Simulation summary

Crystal & Symmetry & System & Functional & Remark & Result \\
\hline
HfRu2FeC & P2/m & - & DFT-LDA & - & density of states within about 0.4 eV of the Fermi level 0.564 states/eV per atom \\
ruthenium boride (Ru$_{2}$B$_{3}$) & P6$_{3}$/mmc, hexagonal & Au$_\text{Ru}$ defect, 1/16 substitution & MS-B86bl & - & density of states within about 0.4 eV of the Fermi level 0.233 states/eV per atom \\
intermetallic VPt$_{14}$Ni & P4/mmm, tetragonal & Va$_\text{Pt}^{0}$ defect (site 5 of 5), simulation box of 32 atoms & r²SCAN+rVV10 & - & density of states within about 0.4 eV of the Fermi level 1.088 states/eV per atom; spin polarisation near the Fermi level 4.45 %; net spin moment of the cell 5.306 μB; largest spin moment on one atom 1.215 μB \\
barium iridium bismuth nitride (Ba$_{2}$IrBiN) & P4/mmm, tetragonal & Pt$_\text{Ir}$ defect, 1/6 substitution & r²SCAN & - & density of states within about 0.4 eV of the Fermi level 0.321 states/eV per atom \\
barium platinum copper antimonide (Ba$_{2}$PtCuSb$_{2}$) & P$\bar{6}$m2, hexagonal & v$_\text{Sb}^{0}$ defect (next to 3 Cu), simulation box of 24 atoms & r²SCAN & - & density of states within about 0.4 eV of the Fermi level 0.299 states/eV per atom \\
calcium niobium oxide (Ca$_{2}$Nb$_{3}$O$_{8}$) & C2/m, monoclinic & v$_\text{Ca}^{0}$ defect, simulation box of 26 atoms & GGA-PBEsol & - & density of states within about 0.4 eV of the Fermi level 0.173 states/eV per atom \\
ordered PtS$_{0.5}$Se$_{1.5}$ & P3m1, trigonal & v$_\text{S}^{0}$ defect, simulation box of 24 atoms & optB88-vdW & - & density of states within about 0.4 eV of the Fermi level 0.293 states/eV per atom \\
intermetallic Hf$_{2}$Zr$_{2}$Al$_{3}$ & P6/mmm, hexagonal & Ta$_\text{Zr}$ defect, 1/12 substitution & GGA-PBEsol & - & density of states within about 0.4 eV of the Fermi level 0.583 states/eV per atom \\
intermetallic BaSr$_{2}$Zn & P4mm, tetragonal & - & HSE & - & density of states within about 0.4 eV of the Fermi level 0.879 states/eV per atom \\
Y6Ge2SnSe3 & P-1 & Sb substituting for Ge, 1 in 6 & vdW-DF3-opt1 & - & density of states within about 0.4 eV of the Fermi level 0.244 states/eV per atom \\
Ge2Si5C5Sn2 & R3m & neutral Cu interstitial, 42-atom cell & BEEF-vdW & - & density of states within about 0.4 eV of the Fermi level 0.117 states/eV per atom \\
TaNbCo3Al3 & P4mm & neutral Al vacancy (12-fold site), 32-atom cell & GGA-PBEsol & - & density of states within about 0.4 eV of the Fermi level 0.795 states/eV per atom; net spin moment of the cell 0.000 μB; largest spin moment on one atom 0.000 μB \\
intermetallic NbVAl$_{6}$ & P4/mmm, tetragonal & - & WC & - & density of states within about 0.4 eV of the Fermi level 0.237 states/eV per atom \\
rock-salt TaC & Fm-3m & As substituting for Ta, 1 in 27 & HSE & - & density of states within about 0.4 eV of the Fermi level 0.221 states/eV per atom \\
intermetallic AgCu$_{5}$Sn$_{2}$ & Pmm2, orthorhombic & Sb$_\text{Sn}$ defect (site 2 of 2), 25% Sb doping & BEEF-vdW & - & density of states within about 0.4 eV of the Fermi level 0.261 states/eV per atom \\
Pt5AlSn & P4/mmm & neutral H interstitial, 28-atom cell & r²SCAN & - & density of states within about 0.4 eV of the Fermi level 0.369 states/eV per atom \\
Ag4Cu3 & I4mm & - & SOGGA & - & density of states within about 0.4 eV of the Fermi level 0.287 states/eV per atom \\
intermetallic La$_{6}$PtZn$_{5}$ & C2/m, monoclinic & - & r²SCAN & - & density of states within about 0.4 eV of the Fermi level 0.789 states/eV per atom \\
intermetallic RhIn$_{5}$ & Pmma, orthorhombic & - & MS-B86bl & - & density of states within about 0.4 eV of the Fermi level 0.353 states/eV per atom \\
SnGeSi & P$\bar{3}$m1, trigonal & v$_\text{Ge}^{0}$ defect, simulation box of 24 atoms & r²SCAN & - & density of states within about 0.4 eV of the Fermi level 0.271 states/eV per atom \\
intermetallic Ca$_{2}$Ag & P$\bar{6}$2m, hexagonal & - & DFT-LDA & - & density of states within about 0.4 eV of the Fermi level 0.746 states/eV per atom \\
intermetallic Sr$_{3}$Ga$_{3}$Al$_{2}$ & P2$_{1}$/m, monoclinic & Sr$_\text{i}^{0}$ defect, simulation box of 32 atoms & GGA-PBEsol & - & density of states within about 0.4 eV of the Fermi level 0.382 states/eV per atom \\
Ga8Al3 & C2/m & neutral Ga interstitial, 44-atom cell & DFT-LDA & - & density of states within about 0.4 eV of the Fermi level 0.392 states/eV per atom \\
hafnium bismuth antimonide (Hf$_{4}$Bi$_{3}$Sb$_{5}$) & Fmm2, orthorhombic & - & HSE12s+SOC & doubtful & density of states within about 0.4 eV of the Fermi level 0.294 states/eV per atom \\